Calculated properties

Formula & Symmetry & Theory & E_f [eV per atom] \\
\hline
VZr3C2P2 & P-3m1, No. 164 & HSE06 & -1.1 \\